ordered W0.5Mo0.5 (space group Pmm2), zirconium substitutional on tungsten (site 3 of 4), 1 out of 16; r²SCAN+SOC; density of states within about 0.4 eV of the Fermi energy 0.453 states/eV per atom
AlRu2Ta (space group P4/mmm), germanium substitutional on aluminum, doped with 25% germanium; r2SCAN (remark: doubtful); density of states within about 0.4 eV of the Fermi energy 0.401 states/eV per atom
Al3Ru2 (space group I4/mmm), gallium substitutional on aluminum (next to 9 Al and 5 Ru), doped with 6.67% gallium; PW91; density of states within about 0.4 eV of the Fermi energy 0.331 states/eV per atom
thallium (Tl) (space group Cmcm); LDA; density of states within about 0.4 eV of the Fermi energy 0.430 states/eV per atom; Drude ħω_p (rms average over x, y and z) 7.835 eV; product of resistivity and electron mean free path, averaged over directions 10.73 10⁻¹⁶ Ω m²
rhombohedral nickel(II) sulfide; r2SCAN; density of states within about 0.4 eV of the Fermi energy 0.502 states/eV per atom
Nb4S5Se3 (space group P3m1), Cl substituting for S (site 4 of 5), 20% Cl; r²SCAN+D3(BJ) (remark: doubtful: the average over energy may be far from the value at the Fermi level itself, and can even change the other way); density of states within about 0.4 eV of the Fermi energy 0.522 states/eV per atom
fluorite-type nickel disilicide; r²SCAN+rVV10; density of states within about 0.4 eV of the Fermi energy 0.271 states/eV per atom
MoReS3Se (space group Pm); revPBE; density of states within about 0.4 eV of the Fermi energy 0.413 states/eV per atom
Si5C (space group C2/m), As substituting for Si (site 1 of 5), 1 in 20; PBE; density of states within about 0.4 eV of the Fermi energy 0.142 states/eV per atom
AlCuAg (space group Imm2), neutral missing silver atom, 27-atom host supercell; r2SCAN; density of states within about 0.4 eV of the Fermi energy 0.235 states/eV per atom
Nb2AlC MAX phase (space group P63/mmc), B substituting for C, 25% B; rSCAN; density of states within about 0.4 eV of the Fermi energy 0.357 states/eV per atom
NbSiC2 (space group P63mc); PBEsol; density of states within about 0.4 eV of the Fermi energy 0.398 states/eV per atom
Mn4MgO8 (space group R-3m); PBEsol; density of states within about 0.4 eV of the Fermi energy 0.383 states/eV per atom; spin polarization P close to the Fermi level -91.61 %; largest local magnetic moment (spin contribution) 2.147 μ_B
Ni3Te4 (space group C2/m); PBEsol; density of states within about 0.4 eV of the Fermi energy 0.586 states/eV per atom
TaNbP2 (space group P-6m2); LDA; density of states within about 0.4 eV of the Fermi energy 0.253 states/eV per atom
InBP2 (space group R3m), neutral missing indium atom, 28-atom host supercell; PBE; density of states within about 0.4 eV of the Fermi energy 0.172 states/eV per atom
Zr4CN3 (space group Pm-3m), neutral C vacancy, 32-atom cell; PBEsol; density of states within about 0.4 eV of the Fermi energy 0.330 states/eV per atom
Y2PCl3 (space group P4/mmm); revPBE (remark: doubtful); density of states within about 0.4 eV of the Fermi energy 0.227 states/eV per atom
Co12WNbTa2 (space group I4/mmm); PW91; density of states within about 0.4 eV of the Fermi energy 0.935 states/eV per atom
Ti2ZrHfSi4 (space group Pm); PBE; density of states within about 0.4 eV of the Fermi energy 0.374 states/eV per atom
MnFeCo2B2 (space group Fmm2); r2SCAN; density of states within about 0.4 eV of the Fermi energy 0.695 states/eV per atom; spin polarization P close to the Fermi level -18.35 %; largest local magnetic moment (spin contribution) 2.325 μ_B
NbTi3Zr2 (space group P-6m2); optB88-vdW; density of states within about 0.4 eV of the Fermi energy 1.347 states/eV per atom
W3Mo2Ru (space group Amm2); PBEsol; density of states within about 0.4 eV of the Fermi energy 0.870 states/eV per atom
Ti3Se4 (space group P63/m), phosphorus substitutional on selenium (4-fold site), 1 out of 16; GFN1-xTB (tight binding) (remark: doubtful: it relaxed to a cell whose proportions differ from the given one's by over 8%); density of states within about 0.4 eV of the Fermi energy 2.276 states/eV per atom